We ran r²SCAN with HSE06 band edges on Pt replacing Ga in cubic GaP and found that its most positive stable charge is 1 e. When F replacing Sb in ordered AlSb0.5As0.5 [P-4m2] (atomically ordered alloy) is calculated with r²SCAN+rVV10 with HSE06 band edges (remark: a charge may not be stable), the most positive stable charge is 2 e and the lower end of the stable charge-state range is 0.00 e. When Cd on W's site in WO3 [P21/c] is calculated with r²SCAN with HSE06 band edges (remark: the carriers may be the host's own; a charge may not be stable), the most positive stable charge is 4 e. When Li replacing Cd in ordered Mg0.75Cd0.25Te [P-43m] (atomically ordered alloy) is calculated with DD-RSH-CAM (remark: a lower state may be missing; a further charge may be stable; this method missed its lab check), the most positive stable charge is 1 e and the lower end of the stable charge-state range is -1 e. When an interstitial H atom in ordered ZnSe0.25S0.75 [P-43m] (atomically ordered alloy) is calculated with hybrid DFT (HSE06) (remark: a lower state may be missing), the most positive stable charge is 1 e and the lower end of the stable charge-state range is -1 e. We ran DD-RSH-CAM on Cr on C's site in Si2CN4 [Aea2] (remark: this method missed its lab check) and found that its most positive stable charge is 2 e. We ran DD-RSH-CAM on Na replacing Mg in ordered Mg0.25Zn0.75Se [P-43m] (atomically ordered alloy) (remark: a lower state may be missing; a further charge may be stable; this method missed its lab check) and found that its most positive stable charge is 1 e and its lower end of the stable charge-state range is -1 e. When S replacing O in ZrSiO4 [I41/amd] is calculated with r²SCAN with HSE06 band edges (remark: a further charge may be stable), the most positive stable charge is 4 e and the lower end of the stable charge-state range is 0.00 e. We ran hybrid DFT (HSE06) on Bi replacing Be in alpha-BeO (remark: a further charge may be stable) and found that its most positive stable charge is 3 e and its lower end of the stable charge-state range is -5 e. When Co replacing In in ordered In0.25Al0.75As [P-43m] (atomically ordered alloy) is calculated with r²SCAN with HSE06 band edges (remark: a charge may not be stable; this method missed its lab check), the most positive stable charge is 1 e. We ran r²SCAN with HSE06 band edges on Pb replacing Ti in cubic TiSrO3 (remark: a charge may not be stable) and found that its most positive stable charge is 0.00 e and its lower end of the stable charge-state range is -2 e. We ran r²SCAN with HSE06 band edges on Mn replacing Ti in rhombohedral TiBaO3 (remark: a further charge may be stable; this method missed its lab check) and found that its most positive stable charge is 3 e and its lower end of the stable charge-state range is -2 e. When Gd on Pb's site in galena (PbS) [Fm-3m] is calculated with DD-RSH-CAM (remark: a further charge may be stable; this method missed its lab check), the most positive stable charge is 1 e and the lower end of the stable charge-state range is 0.00 e. When an interstitial Mn atom in ordered In0.25Al0.75P [P-43m] (atomically ordered alloy) is calculated with hybrid DFT (HSE06) (remark: a lower state may be missing; this method missed its lab check), the most positive stable charge is 2 e and the lower end of the stable charge-state range is 0.00 e. When P replacing O in rhombohedral YOF is calculated with r²SCAN with HSE06 band edges (remark: a further charge may be stable; this method missed its lab check), the most positive stable charge is 7 e. We ran hybrid DFT (HSE06) on Ir replacing Ga in GaSb-I (remark: a charge may not be stable) and found that its most positive stable charge is 1 e. We ran r²SCAN+rVV10 with HSE06 band edges on Mg replacing Al in ordered Ga0.5Al0.5Sb [P-4m2] (atomically ordered alloy) (remark: this method missed its lab check) and found that its most positive stable charge is 0.00 e and its lower end of the stable charge-state range is -1 e. When Bi on Nb's site in B-Nb2O5 [C2/c] is calculated with r²SCAN with HSE06 band edges (remark: a further charge may be stable), the most positive stable charge is 1 e and the lower end of the stable charge-state range is -2 e. When Gd on B's site in BN [F-43m] is calculated with r²SCAN with HSE06 band edges, the most positive stable charge is 2 e and the lower end of the stable charge-state range is 0.00 e. We ran DD-RSH-CAM on interstitial Pt in stibnite Sb2S3 [Pnma] (remark: a further charge may be stable; a lower state may be missing; this method missed its lab check) and found that its most positive stable charge is 4 e and its lower end of the stable charge-state range is -2 e. When Au replacing Al in luzonite Ga0.75Al0.25As (atomically ordered alloy) is calculated with hybrid DFT (HSE06) (remark: a lower state may be missing), the most positive stable charge is 0.00 e. When Pt replacing Al in ordered Ga0.25Al0.75P [P-43m] (atomically ordered alloy) is calculated with r²SCAN with HSE06 band edges (remark: a charge may not be stable), the most positive stable charge is 2 e and the lower end of the stable charge-state range is -2 e.